DFT results

Task: estimate the PBEsol result for a film, in (001) orientation, of Ga<sub>6</sub>Ir<sub>4</sub>Y (film thickness ~9 Å, plane indexed on the ordered lattice, Ge replacing the outermost Ga atoms).
Answer: electron work function 5.0 eV

Task: estimate the PBEsol result for Sb substituting for As in Ga2AlPAs2 [Cm] (1 in 10) (remark: doubtful: it relaxed to a cell whose proportions differ from the given one's by over 8%).
Answer: ΔE<sub>sub</sub> 0.7 eV

Task: estimate the SevenNet-0+D3(BJ) (machine-learned potential) result for Al<sub>2</sub>S<sub>3</sub>SeTe [Cm].
Answer: E<sub>f</sub> -0.6 eV per atom

Q: What does r2SCAN give for a sheet of Ca2HgI4 [R-3m] (1 layer)?
A: The harmonic mean of the directional hole effective masses is 3.366 m_0.

Task: estimate the PBEsol result for OsP<sub>4</sub>Ru [P2/m] (remark: without LO-TO splitting).
Answer: ω<sub>max</sub>(Γ) 524 cm-1

Task: estimate the vdW-DF2 result for Co<sub>6</sub>Ti<sub>7</sub> [R-3m] (remark: doubtful: it includes the strain energy of another functional's geometry).
Answer: E<sub>f</sub> -0.3 eV per atom

Task: estimate the HISS result for CGe<sub>7</sub>Si<sub>8</sub> [Cm].
Answer: computed largest gap near E<sub>F</sub> 0.422 eV and computed occupied-unoccupied gap 0.422 eV

Task: estimate the r2SCAN result for I<sub>Te</sub> (site 2 of 8) in Hg<sub>5</sub>Te<sub>8</sub>Zn<sub>3</sub> [P1] (on 1 of 16 sublattice sites).
Answer: computed occupied-unoccupied gap 0.000 eV

Q: What does LDA give for Ca<sub>2</sub>Hf<sub>3</sub>O<sub>8</sub> [C2/m]?
A: The computed energy gap is 4.1 eV.

Task: estimate the r2SCAN result for neutral vanadium on the rhodium site in Hf<sub>2</sub>RhV<sub>3</sub> [R-3m] (calculated in a cell of 24 atoms).
Answer: average DOS within approximately ±0.4 eV of the Fermi level 1.203 states/eV per atom

Task: estimate the MACE-MPA-0 (machine-learned potential) result for Al<sub>2</sub>Lu<sub>5</sub>N<sub>2</sub>Y [I4/mmm].
Answer: Voigt–Reuss–Hill shear modulus 75.88 GPa, E<sub>VRH</sub> 179.4 GPa, highest Γ-point phonon frequency of the simulation cell 423.0 cm-1, energy relative to the composition-weighted average of Y<sub>3</sub>AlN and Lu<sub>3</sub>AlN in their Pm-3m forms 2.088 meV per atom, Poisson's ratio (Voigt–Reuss–Hill average) 0.182 and longitudinal acoustic velocity (polycrystalline average) 4.777 km s⁻¹

Task: estimate the r2SCAN result for a film, in (110) orientation, of CaPtZn<sub>3</sub> (~10 Å thick ({112} of the parent tetragonal lattice)).
Answer: average DOS within approximately ±0.2 eV of the Fermi level 0.372 states/eV per atom

Q: What does r²SCAN-L give for I<sub>Se</sub> (site 2 of 3) in MgSe<sub>5</sub>Sn<sub>4</sub> [C2/m] (on 1 of 15 sublattice sites) (remark: doubtful: it includes the strain energy of another functional's geometry)?
A: The ΔE<sub>sub</sub> is 0.6 eV.

Task: estimate the PBEsol+DMFT result for antiperovskite AsCr<sub>3</sub>N(100) (film thickness 10.5 Å).
Answer: computed energy gap 0.0 eV

When La2Se3 (I-43d) is measured, the density is 6.32 g/cm³.
Q: What does HSE06 give for La<sub>2</sub>Se<sub>3</sub> (lanthanum(III) selenide) [P2<sub>1</sub>/m]?
A: The lattice parameter a is 8.352 Å, the unit-cell edge length b is 4.273 Å, the c lattice constant is 8.536 Å, the calculated density is 5.620 g cm⁻³, the avg. NN distance r<sub>NN</sub> is 2.957 Å and the conventional unit cell angle β is 93.12 °.

Q: What does HSE06 give for a neutral Pb vacancy in CaPtPb2O6 [Cmmm] (30-atom cell, from the pure elements) (remark: doubtful: it includes the strain energy of another functional's geometry)?
A: The defect formation enthalpy ΔH<sub>f</sub> is 6.5 eV.

Q: What does PBEsol give for V<sub>N</sub><sup>0</sup> (site 3 of 3) in N<sub>3</sub>Zr<sub>4</sub> [R3m] (zirconium-rich, 28 atoms/cell)?
A: The defect formation enthalpy ΔH<sub>f</sub> is -0.5 eV.

Q: What does WC give for Rb<sub>Ba</sub> in BaInPt<sub>2</sub> [P6<sub>3</sub>/mmc] (on 1 of 8 sublattice sites) (remark: doubtful: it includes the strain energy of another functional's geometry)?
A: The ΔE<sub>sub</sub> is 2.0 eV.

Task: estimate the HISS result for the (110) surface of NaCdAs [F-43m] (13.8 Å film).
Answer: VBM depth below vacuum 4.1 eV

Q: What does PBEsol give for La8Bi3Te4Se [R-3m]?
A: The average DOS within approximately ±0.4 eV of the Fermi level is 0.554 states/eV per atom.

Task: estimate the AM05 result for Au<sub>2</sub>LaMgZn<sub>2</sub>(10-10) [P-3m1] (film thickness 15.5 Å).
Answer: average DOS within approximately ±0.2 eV of the Fermi level 0.617 states/eV per atom

Task: estimate the PBEsol result for Cd<sub>4</sub>Mg<sub>2</sub>S<sub>4</sub>SeTe [Cm].
Answer: E<sub>f</sub> -0.8 eV per atom

Task: estimate the PET-OMat-S (machine-learned potential) result for MnAu8Cu2 [C2/m].
Answer: Voigt–Reuss–Hill shear modulus 26.82 GPa, E<sub>VRH</sub> 75.35 GPa, Poisson's ratio (Voigt–Reuss–Hill average) 0.405, longitudinal acoustic velocity (polycrystalline average) 3.237 km s⁻¹, polycrystalline transverse sound velocity 1.296 km s⁻¹ and Θ<sub>D</sub> (elastic) 171.3 K

Task: estimate the r2SCAN result for Se<sub>i</sub><sup>0</sup> in Pd<sub>5</sub>Se<sub>8</sub> [I-4m2] (palladium-rich, 26 atoms/cell).
Answer: defect formation enthalpy ΔH<sub>f</sub> 1.1 eV

Task: estimate the r²SCAN+rVV10 result for HfS<sub>6</sub>SnV [Cm].
Answer: magnetic moment per atom 0.1 μ_B/atom

Task: estimate the r2SCAN result for EuHg(110) [Pm-3m] (film thickness 13.4 Å).
Answer: magnetic moment per atom 3.6 μ_B/atom

Task: estimate the r2SCAN result for Ru<sub>2</sub>SiW(110) [P4/mmm] (film thickness 6.0 Å).
Answer: average DOS within approximately ±0.2 eV of the Fermi level 0.677 states/eV per atom

Q: What does LDA give for CsH<sub>4</sub>Pd<sub>2</sub>Rb<sub>3</sub> [Amm2] (remark: doubtful)?
A: The harmonic mean of the directional hole effective masses is 2.502 m_0.

Task: estimate the r²SCAN+SOC result for CuSiZr(001) [Pnma] (film thickness 7.2 Å).
Answer: electron work function 3.4 eV

Task: estimate the r2SCAN result for Bi<sub>2</sub>Ge<sub>2</sub>O<sub>7</sub> [C2/m].
Answer: electron effective mass 0.51 m_0

Q: What does LDA give for Mg<sub>V</sub> in Ir<sub>3</sub>V [Pm-3m] (25% Mg-doped)?
A: The average DOS within approximately ±0.4 eV of the Fermi level is 0.725 states/eV per atom.

Task: estimate the PBEsol+D3 result for Bi6Sb6O6AsS11 [Cmm2] (remark: doubtful).
Answer: highest spin magnetic moment among all atomic sites 0.000 Bohr magnetons